At the DFT-r2SCAN level, Ru9Al [P-6m2] (-1.5% biaxial strain in the (11-20) plane, other dimensions held) shows a calculated band gap of 0.00 eV.
At the DFT (LDA) level, CaCoGe [P4/nmm, No. 129] (pressure: 6 GPa) shows a calculated band gap of 0.00 eV.
At the r2SCAN+rVV10 level, Nb4Al [Fmmm, No. 69] (+1.5% axial strain in the [001] direction) shows a calculated band gap of 0.00 eV.
At the SCAN+rVV10 level, In2Al3AsP4 [R3m, No. 160] ((0001)-plane biaxial strain: -0.8%) shows a calculated band gap of 0.98 eV.
At the DFT-HSE06 level, monoclinic aluminium niobate [C2/m, No. 12] (+1.5% axial strain along [010] at fixed cross-section) shows a calculated band gap of 5.17 eV.
According to DFT-HSE06, Ba3SrTaNbO9 [P3m1] (+3% biaxial strain in the (0001) plane, other dimensions held) has a calculated band gap of 4.53 eV.
At the PBEsol+DMFT level, Zn2CrO4 [C2/c, No. 15] (using the Zn2WO4 cell parameters) shows a calculated band gap of 1.26 eV.
According to DFT-r2SCAN, ZnHfO3 [R-3c] has a calculated band gap of 4.15 eV.
According to DFT-r2SCAN, InAl3P2As2 [R3m, No. 160] has a calculated band gap of 1.64 eV.
At the DFT-PBEsol level, monoclinic barium bismuthate [C2/m, No. 12] (pressure: 3 GPa) (remark: doubtful: the gap is so narrow that the bands may be crossed or inverted) shows a calculated band gap of 0.02 eV.
According to DFT-HSE06, In5Al3PSb7 [Pmm2] (on the lattice of Ga5Al3PSb7) has a calculated band gap of 0.93 eV.
According to DFT-HSE06, CsZn4Sb2As [P4/mmm, No. 123] has a calculated band gap of 0.00 eV.
According to HISS, Zr3Ni4Ge2Si2 [Immm, No. 71] ((010)-plane biaxial strain: +3%, cell clamped out of plane) has a calculated band gap of 0.00 eV.
At the DFT-HSE06 level, Co2Ag3Ir3 [Amm2, No. 38] shows a calculated band gap of 0.00 eV.
At the DFT-PBEsol level, YPd6Sb [P4/mmm] (-2.4% uniaxial strain along [001]) shows a calculated band gap of 0.00 eV.
At the DFT-PBEsol level, Ba4PtSeI2 [P2/m, No. 10] (using the Ba4PtSI2 cell parameters) shows a calculated band gap of 0.00 eV.
At the DFT-HSE06 level, Cd2Pb4I11Br [Pm, No. 6] (using the Sr2Pb4I11Br cell parameters) shows a calculated band gap of 2.62 eV.
At the GFN1-xTB (tight binding) level, SnGe2C4Si [I-4, No. 82] shows a calculated band gap of 2.19 eV.
At the HISS level, Rh4NiCu5 [P3m1, No. 156] ((0001)-plane biaxial strain: -1%) shows a calculated band gap of 0.00 eV.
At the r2SCAN+rVV10 level, Mg4IrPtAl2 [P-6m2, No. 187] ((0001)-plane biaxial strain: +2%, cell clamped out of plane) shows a calculated band gap of 0.00 eV.
According to HSE06+D3(BJ), HfNbSe2Te2 [Cm, No. 8] has a calculated band gap of 0.00 eV.
According to DFT-r2SCAN, PdNiAu6 [I4/mmm, No. 139] ((001)-plane biaxial strain: -1%) has a calculated band gap of 0.00 eV.
At the DFT-PBEsol level, BaYAgSe3 [Cmcm, No. 63] ((001)-plane biaxial strain: +1%) shows a calculated band gap of 1.18 eV.
At the DFT-HSE06 level, LiCa2CuO4 [P4/mmm] shows a calculated band gap of 1.77 eV.